Calculations on the (101) face of orthorhombic MgB4 (magnesium tetraboride) [Pnma] (outermost layer 2 B, subsurface B, from the bulk band edges) with HSE06 yield an electron affinity of 2.9 eV.

Calculations on the (103) face of tetragonal Bi2O2Te (bismuth oxytelluride) [I4/mmm] (outermost layer O, subsurface Bi, from the bulk band edges) with r2SCAN yield an electron affinity of 4.2 eV.

Calculations on the (10-1) face of monoclinic Ca2 O6 Ru1 Sc1 [P21/c] (outermost layer O, subsurface O and O, from the bulk band edges) with HSE06 yield an electron affinity of 4.2 eV.

Calculations on the (001) face of monoclinic Co1 F6 Sr2 [P21/c] (outermost layer F, subsurface Sr2F2, from the bulk band edges) with HSE06 yield an electron affinity of 2.1 eV.

With HSE06, we obtain for the (100) surface of Mg3HgTe4 [P-43m] (ending in half a plane of MgHg over 2 Te, from the bulk band edges) an electron affinity of 4.9 eV.

With r2SCAN+rVV10, we obtain for the (100) face of triclinic C12H8Cl2CoN4S2 [P-1] (outermost layer half a plane of H, subsurface CH (out of C2HS), Cl, half a plane of C, CS, H, C, N, HN, C, C, Co, C, C, HN, N, C, H, H, CS, Cl, 2 C, Cl, H, C, C2HS, 2 C, N, 2 H and CHN, from the bulk band edges) an electron affinity of 4.0 eV.

Calculations on the (0001) face of rhombohedral La3 O6 Sn1 [R-3] (outermost layer half a plane of Sn, subsurface 3 O, from the bulk band edges) with r2SCAN yield an electron affinity of 1.4 eV.

Calculations on the (011) face of triclinic Ge1 H2 K3 N1 O3 [P-1] (outermost layer H, subsurface K, from the bulk band edges) with r2SCAN yield an electron affinity of -0.2 eV.

Calculations on the (101) face of orthorhombic Bi1 Li1 Sr1 [Pnma] (outermost layer Li, subsurface Bi, from the bulk band edges) with HSE06 yield an electron affinity of 2.6 eV.

Calculations on the (001) surface of Ruddlesden-Popper Ba2SnO4 [I4/mmm] (ending in O over Ba, from the bulk band edges) with r2SCAN yield an electron affinity of 0.6 eV.

Calculations on the (01-12) surface of BaMn(CO3)2 [R-3] (ending in O over C, O, O and BaMn, from the bulk band edges) with r2SCAN+U yield an electron affinity of 2.2 eV.

With HSE06, we obtain for the (001) surface of YZnAsO [P4/nmm] (ending in half a plane of Zn over As, from the bulk band edges) an electron affinity of 3.1 eV.

With r2SCAN+rVV10, we obtain for the (001) face of tetragonal Ag1 Al1 Mg2 Te4 [I-42m] (outermost layer half a plane of Mg, subsurface 2 Te, from the bulk band edges) an electron affinity of 4.2 eV.

Calculations on the (10-1) face of monoclinic BaMo3O10 (barium trimolybdate) [P21/c] (outermost layer 2 O, subsurface O, Mo, MoO, O, half a plane of O, Ba, O, Mo, 2 O, O, 2 O, O and Mo, pattern: 1 of 2 that end so, from the bulk band edges) with r2SCAN yield an electron affinity of 6.0 eV.

With r2SCAN, we obtain for the (110) face of monoclinic Na6(PO4)2·H2O [C2/c] (outermost layer half a plane of O, subsurface half a plane of O and H, from the bulk band edges) an electron affinity of 1.1 eV.

With r2SCAN, we obtain for the (100) face of monoclinic BaCa(CO3)2 (barium calcium carbonate) [P21/m] (outermost layer 3 O, subsurface Ca, from the bulk band edges) an electron affinity of 0.6 eV.

With HSE06, we obtain for the (100) surface of Sn6SiO8 [F-43m] (ending in half a plane of Sn over 2 O, from the bulk band edges) an electron affinity of 2.5 eV.

Calculations on the (001) face of tetragonal Hg2 Se4 Sn1 [I-4] (outermost layer half a plane of Hg, subsurface 2 Se, from the bulk band edges) with r2SCAN+rVV10 yield an electron affinity of 5.1 eV.

Calculations on the (001) surface of NiP2O6 [C2/c] (ending in half a plane of O over half a plane of Ni, P, O, half a plane of O and O, from the bulk band edges) with HSE06 yield an electron affinity of 3.9 eV.

With HSE06, we obtain for the (100) face of monoclinic Tl2Te3 (dithallium tritelluride) [C2/c] (outermost layer Te, subsurface Tl, from the bulk band edges) an electron affinity of 4.1 eV.

With r2SCAN, we obtain for the (001) face of triclinic calcium arsenate fluoride apatite (outermost layer CaF, subsurface As, from the bulk band edges) an electron affinity of 1.5 eV.

With HSE06, we obtain for the (221) surface of SrCa3F8 [Pm-3m] (ending in half a plane of F over SrCa, from the bulk band edges) an electron affinity of -0.3 eV.

With r2SCAN+rVV10, we obtain for the (010) face of monoclinic S3 Tl4 [P21/c] (outermost layer half a plane of Tl, subsurface S, from the bulk band edges) an electron affinity of 3.6 eV.

With r2SCAN+rVV10, we obtain for the (101) face of chalcopyrite copper gallium telluride [I-42d] (outermost layer Cu, subsurface Te, from the bulk band edges) an electron affinity of 4.0 eV.

Calculations on the (011) face of orthorhombic Ag1 Al1 Se1 Te1 [I212121] (outermost layer Ag, subsurface Te, from the bulk band edges) with r2SCAN+rVV10 yield an electron affinity of 4.0 eV.

Calculations on the (0001) surface of rhombohedral Sb2Se3 [R-3m] (ending in Se over Sb, from the bulk band edges) with HSE06 yield an electron affinity of 4.9 eV. Experiment gives Sb2Se3 (Pnma) an electron affinity of 4.15 eV.

Calculations on the (001) face of orthorhombic cesium lead bromide [Pnma] (outermost layer half a plane of Br, subsurface Pb, from the bulk band edges) with r2SCAN+rVV10 yield an electron affinity of 3.4 eV.

Calculations on the (101) face of tetragonal Al2 Be1 N4 Si1 [I-42m] (outermost layer half a plane of Be, subsurface N, from the bulk band edges) with HSE06 yield an electron affinity of 2.3 eV.

With r2SCAN+rVV10, we obtain for the (001) face of triclinic O8 Se1 Te3 [P-1] (outermost layer O, subsurface Se, from the bulk band edges) an electron affinity of 3.1 eV.

Calculations on the (210) face of cubic La1 P3 Sr3 [P213] (outermost layer SrLa, subsurface P, from the bulk band edges) with HSE06 yield an electron affinity of 1.5 eV.

With r2SCAN+rVV10, we obtain for the (100) face of orthorhombic As1 Ca1 Sb1 Sr1 Zn1 [Cmc21] (outermost layer As1 Ca1 Sb1 Sr1 Zn1, subsurface As1 Ca1 Sb1 Sr1 Zn1, from the bulk band edges) an electron affinity of 2.9 eV.

With HSE06, we obtain for the (010) face of monoclinic NaInW2O8 (sodium indium tungstate) [P2/c] (outermost layer 4 O, subsurface NaIn, from the bulk band edges) an electron affinity of 3.3 eV.